When tetragonal Cu2MnAlTe4 (copper manganese aluminum telluride) [No. 121] is calculated with r2SCAN+rVV10, the average Bader charge of Cu is 0.24 e, the average Bader charge of Mn is 0.93 e, the average Bader charge of Al is 1.96 e and the average Bader charge of Te is -0.84 e. When La(SeO3)2 [P21/c] is calculated with DFT (r2SCAN), the average Bader charge of La is 2.31 e, the average Bader charge of Se is 2.23 e and the average Bader charge of O is -1.13 e.